- ε-TiO, cerium at the titanium position (6-fold site), 16.7% Ce doping: MGGAC (remark: doubtful: the average over energy may be far from the value at the Fermi level itself, and can even change the other way) density of states within about 0.4 eV of the Fermi level 0.420 states/eV per atom
- Ga1 Pd2 Sr1 Zn1 (I-4m2, #119): DFT (PBEsol) density of states within about 0.4 eV of the Fermi level 0.438 states/eV per atom
- rhombohedral Sb (R-3m): DFT (PBEsol) (remark: doubtful) density of states within about 0.4 eV of the Fermi level 0.213 states/eV per atom
- MnFe3N4 (I-42m), Cr substituting for Mn, 1 in 4: DFT (PBEsol) density of states within about 0.4 eV of the Fermi level 0.794 states/eV per atom, spin polarisation near the Fermi level -0.37 %, net spin moment of the cell 1.254 μB, largest spin moment on one atom 0.842 μB